First-principles data

Formula	Symmetry	Method	Calculated gap between filled and empty bands at the mesh's k-points, which can be wider than the band gap (0 if under 0.1 eV) [eV]
LiPbCr₂F₉	C2/c	r2SCAN	2.46